Kwant, on bands from HSE06 with spin-orbit coupling run on ZnGa2As2S (space group Imm2), donors: 5, acceptors: 5, bias: 0.3 finished: tunneling current density at 0.3 V reverse bias = 3.7 log₁₀ of A/cm², zero-bias tunneling resistance = -3.6 log₁₀ of Ω cm², forward-bias peak tunneling current = 2.1 log₁₀ of A/cm²
Kwant, on bands from HSE06 with spin-orbit coupling run on Mg₃Ga₂Sb₂TeSe₂ (space group No. 44), donors: 5, acceptors: 5, bias: 0.3 finished: tunneling current density at 0.3 V reverse bias = 4.3 log₁₀ of A/cm², zero-bias tunneling resistance = -4 log₁₀ of Ω cm², forward-bias peak tunneling current = 2.4 log₁₀ of A/cm²
Kwant, on bands from HSE06 with spin-orbit coupling run on CdGaAsS (space group No. 160), donors: 5, acceptors: 5, bias: 0.3 finished: tunneling current density at 0.3 V reverse bias = 5.3 log₁₀ of A/cm², zero-bias tunneling resistance = -5.4 log₁₀ of Ω cm², forward-bias peak tunneling current = 4 log₁₀ of A/cm²
Kwant, on bands from HSE06 with spin-orbit coupling run on ordered BeIn₀.₅Ga₁.₅SnAs₄ (space group No. 81), donors: 5, acceptors: 5, bias: 0.3 finished: tunneling current density at 0.3 V reverse bias = 4.6 log₁₀ of A/cm², zero-bias tunneling resistance = -4.5 log₁₀ of Ω cm², forward-bias peak tunneling current = 2.9 log₁₀ of A/cm²
Kwant, on bands from HSE06 with spin-orbit coupling run on ordered In₀.₂₅Ga₀.₅Al₀.₂₅As (space group No. 121), donors: 5, acceptors: 5, bias: 0.3 finished: tunneling current density at 0.3 V reverse bias = 5.1 log₁₀ of A/cm², zero-bias tunneling resistance = -5.1 log₁₀ of Ω cm², forward-bias peak tunneling current = 3.6 log₁₀ of A/cm²